Computed values

With r2SCAN, we obtain for cubic perovskite BaMoO3 in Pm-3m a formation energy of -2.6 eV per atom. As measured, BaMoO3 (Pm-3m) has a formation enthalpy of -289 kcal/mol (298 K). With r2SCAN, we obtain for hexagonal neodymium nickel germanide NdNi6Ge4 in P-6m2, No. 187 a formation energy of -0.4 eV per atom. With r2SCAN, we obtain for monoclinic niobium telluride Nb2Te3 in C2/m, No. 12 a formation energy of -0.5 eV per atom. Calculations on CaZn31O16S16 in C2 with r2SCANh yield a formation energy of -1.3 eV per atom. Calculations on monoclinic lithium iron fluoride Li3Fe2F7 in C2/c, No. 15 with r2SCAN+U yield a formation energy of -2.8 eV per atom. Calculations on Y2MgNi2 in P4/mbm with r2SCAN yield a formation energy of -0.3 eV per atom. Calculations on tetragonal thorium germanide Th2Ge in I4/mcm, No. 140 with r2SCAN+rVV10 yield a formation energy of -0.6 eV per atom. With r2SCAN, we obtain for Sr8Ca18HgO27 in R-3m a formation energy of -3.0 eV per atom. With r2SCAN+rVV10, we obtain for orthorhombic rubidium indium hydride RbInH2 in Cmcm, No. 63 a formation energy of -0.2 eV per atom. Calculations on monoclinic scandium selenide ScSe2 in C2/m, No. 12 with r2SCAN yield a formation energy of -1.5 eV per atom. Calculations on alpha-dysprosium(III) sulfide with r2SCAN+rVV10 yield a formation energy of -2.4 eV per atom. With r2SCAN, we obtain for orthorhombic ordered Sc0.25Al0.75N in Amm2, No. 38 a formation energy of -1.6 eV per atom. Calculations on La8Ir24AuGa15 in Cmm2 with r2SCAN yield a formation energy of -0.7 eV per atom. Calculations on monoclinic MgTeO4 in P2/c, No. 13 with HSE06 yield a formation energy of -1.6 eV per atom. Calculations on MgZr4N3 in P63/mmc (no spin) with r2SCAN yield a formation energy of -1.5 eV per atom. Calculations on tetragonal niobium selenide Nb5Se4 in I4/m, No. 87 with r2SCAN yield a formation energy of -0.8 eV per atom. With r2SCAN, we obtain for cubic intermetallic Rh2TaGa in Fm-3m, No. 225 a formation energy of -0.6 eV per atom. Calculations on triclinic copper nickel oxide CuNi2O4 in P-1, No. 2 with r2SCAN yield a formation energy of -0.9 eV per atom. With r2SCAN, we obtain for Ti7Ta8PtC16 in P-1 a formation energy of -0.7 eV per atom. With r2SCAN, we obtain for RuBe8Ge3Si4P16 in I-4 a formation energy of -0.4 eV per atom. Calculations on cubic intermetallic BaZn in Pm-3m, No. 221 with r2SCAN yield a formation energy of -0.2 eV per atom. With r2SCAN, we obtain for rhombohedral zinc manganese tungsten oxide ZnMn2WO6 in R3, No. 146 a formation energy of -2.0 eV per atom. With r2SCAN+rVV10, we obtain for Lu2Ir in Pnma a formation energy of -0.8 eV per atom. Calculations on monoclinic hafnium cobalt phosphide Hf2CoP in P21/m, No. 11 with r2SCAN yield a formation energy of -0.9 eV per atom.